Calculated properties

When Fe2Co4InAl (space group R-3m) (+1.2% biaxial strain in the (0001) plane) is calculated with r2SCAN+rVV10, the largest spin moment on one atom is 2.962 μB.

When 3R-CuRhO2 ([0001], [1-100] shear strain component = +1.5%) is calculated with r2SCAN meta-GGA (remark: doubtful), the hole mass (harmonic mean over directions) is 2.101 m_e.

We ran DFT (PBEsol) on trigonal Ag2In2Bi (space group P3m1, no. 156) and found that its volume is 24.2 Å³ per atom.

When orthorhombic AlB7N7P (space group Imm2, no. 44) is calculated with DFT-LDA, the volume is 10.0 Å³ per atom.

When monoclinic Bi2RuFeO6 (space group C2/m, no. 12) is calculated with MACE-MPA-0 (machine-learned potential) (remark: without LO-TO splitting), the top optical phonon is 576 cm⁻¹.

When hexagonal InGaAlAs3 (space group P63mc, no. 186) is calculated with DFT (PBEsol) (remark: doubtful: the gap is so narrow that the bands may be crossed or inverted), the computed band gap is 0.12 eV.

When orthorhombic CuVTeSe (space group Pmm2, no. 25) is calculated with RPBE, the net moment is 0.50 μB per atom.

We ran DFT-LDA on ScGa3C (space group Pm-3m) and found that its energy of formation is 0.53 eV per atom.

When orthorhombic Hf2ZrTiO8 (space group Pmm2, no. 25) is calculated with SevenNet-l3i5 (machine-learned potential), the energy of formation is -3.27 eV per atom.

When sudovikovite (PtSe2) is calculated with r2SCAN+rVV10, the bulk modulus is 43 GPa.

We ran r2SCAN+rVV10 on Ag2TaNbO6 (space group R-3) and found that its energy of formation is -2.19 eV per atom.

We ran optB88-vdW on In4PAs3 (space group Amm2) and found that its computed band gap is 0.00 eV.